First-principles data

The (101) surface of Sr2CuPaO6 in P21/c was studied in r²SCAN, where its surface energy per unit area equals 1.17 J/m2.

KLi2AgP2O7 in C222_1, #20 was studied in HSE06, where its calculated minimum direct band gap equals 5.08 eV.

sodium orthoantimonate in P2/c, #13 was studied in r²SCAN, where its shear modulus equals 51 GPa and its Young's modulus of elasticity equals 127 GPa.

Within r²SCAN, the (010) facet of Ba7Sr6Hg(O2)14 in P1, #1 (remark: may be polar) is found to have a surface energy per unit area of 0.61 J/m2.

CsPd14AgBS2 in P1, #1 was studied in r²SCAN, where its shear modulus equals 26 GPa and its Young's modulus of elasticity equals 69 GPa.

The (151) surface of Sc2W5B7 in Cmcm was studied in r²SCAN, where its work function equals 4.39 eV.

Within r²SCAN+rVV10, Rb2LuHfO3N in Pnma is found to have a density ρ of 7.77 g/cm3, a decomposition energy (negative if stable) of 31 meV/atom and an atomization energy per atom of 5.85 eV/atom.

Ba5Ge3 in P4/ncc, #130 was studied in r²SCAN, where its shear modulus equals 15 GPa and its Young's modulus of elasticity equals 37 GPa.

Within r²SCAN, the (010) surface of La5Al3Ti3O18 in C2/m is found to have a surface energy per unit area of 1.46 J/m2.

Ti3N2 in Pbcn was studied in r²SCAN, where its net spin moment equals 0.00 μB per atom.

Within r²SCAN, NiAuSn2 in P-3m1, #164 is found to have a formation energy per atom of -0.20 eV/atom.

The (221) facet of Heusler MgNi2In (spin polarization neglected) was studied in r²SCAN, where its work function equals 4.01 eV.

Within r²SCAN+U, manganese mononitride in P4/mmm, #123 is found to have a shear modulus of 59 GPa and a Young's modulus of elasticity of 146 GPa.

Sc5Zr10HgB28Bi in P3m1 was studied in r²SCAN, where its average surface energy γ_avg of the Wulff particle equals 0.58 J/m2, its dominant facet family's share of the equilibrium crystal shape (ECS) area equals 87 %, its flatness of the equilibrium crystal shape equals 13.07 and its elongation of the equilibrium crystal habit equals 1.

Tm5Te8 in R-3m, #166 was studied in r²SCAN+rVV10 (remark: 4f moments left out), where its net spin moment equals 0.00 μB per atom.

Within the study of adsorption in HSE06+D4 (starting from r²SCAN's structures), the (0001) facet of ZnAl4 in R-3m, #166 is found to have a HSE06-D4 E_ad of O of 0.26 eV.

Within r²SCAN, the (111) facet of CuAu in Pmma, #51 is found to have a surface energy per unit area of 1.21 J/m2.

Within r²SCAN, the (212) facet of CaHf4O9 in P-1, #2 is found to have an IP of 6.69 eV.

Fe3Co in P4/mmm, #123 was studied in r²SCAN, where its calculated bandgap energy equals 0.00 eV.

AlTi4N4 in P6_3/mmc, #194 was studied in r²SCAN, where its density ρ equals 4.99 g/cm3, its decomposition energy (negative if stable) equals 40 meV/atom, its atomization energy per atom equals 6.34 eV/atom and its total density of states (TDOS) at E_F equals 0.24 per eV per atom.

Within HSE06, Mg2CdTe3 in Cc is found to have a calculated minimum direct band gap of 2.71 eV.

Within r²SCAN, the (201) facet of YCoGeO5 in Pbam, #55 (spin polarization neglected) is found to have an IP of 5.28 eV.

Rb2CaHgF6 in P2_1/m, #11 was studied in r²SCAN, where its formation energy per atom equals -2.94 eV/atom.

Within r²SCAN, Nb3Au in P4/nmm, #129 is found to have a formation energy per atom of -0.11 eV/atom.

Within r²SCAN+rVV10, CuSc15Ge8Se32 in C2/m is found to have a formation energy per atom of -1.30 eV/atom.

Mg3FePt12 in P4/mmm, #123 was studied in r²SCAN, where its shear modulus equals 88 GPa and its Young's modulus of elasticity equals 233 GPa.

BaAg2SiS4 in I222, #23 was studied in r²SCAN+rVV10, where its density ρ equals 4.67 g/cm3, its decomposition energy (negative if stable) equals -25 meV/atom and its atomization energy per atom equals 4.28 eV/atom.

Within r²SCAN+rVV10, Pb8Tb18RuI18 in P-3m1 is found to have a formation energy per atom of -1.22 eV/atom.

The (150) surface of SmCoGe2 in Cmcm was studied in r²SCAN, where its work function equals 4.10 eV.

Within r²SCAN, Gd8V7O24 in P-1, #2 is found to have a formation energy per atom of -3.26 eV/atom.

Within r²SCAN+U, Zn2VO4 in Imma, #74 is found to have a calculated minimum direct band gap of 1.32 eV.

AcB6 in Pm-3m, #221 was studied in r²SCAN, where its calculated bandgap energy equals 0.00 eV.